First-principles data

crystal, symmetry, case, theory, remark, highest phonon wavenumber at q = 0 (without LO–TO splitting) [cm⁻¹]
Cd5HfSc4, P4/mmm, -, MACE-MPA-0 (machine-learned potential), without LO-TO splitting, 173
ordered Ta0.5Nb0.5As, Imm2, -1.2% isotropic strain within the (001) plane, vdW-DF2, without LO-TO splitting, 240
Cu2NbNi2Rh, Imm2, -, PET-OMat-S (machine-learned potential), without LO-TO splitting, 401
Nb2ReTe8W, Pmm2, -, rVV10, without LO-TO splitting, 244